DFT results

Within PBEsol, Pt2Ge in P63/mmc is found to have a density of electronic states g(E) within roughly 0.2 eV on either side of the Fermi level of 0.518 states/eV per atom.
monoclinic Cd₆Te₃S₂Se in Cm was studied in r2SCAN, where its hole conductivity effective mass (directional harmonic mean) equals 0.287 mₑ, its highest zone-center phonon frequency of the computed cell equals 258.7 1/cm and its mixing energy relative to Cd₆S₅Se and Cd₆Te₅Se in the P31m structure equals 17.57 meV/atom.
Within r2SCAN, rhombohedral Sn₂In₂AuSb in R3̄m (remark: doubtful) is found to have a density of electronic states g(E) within roughly 0.2 eV on either side of the Fermi level of 0.383 states/eV per atom.
trigonal Zn₃CdSSe₃ in P3m1 was studied in WC, where its computed direct gap Eg,dir equals 0.682 eV.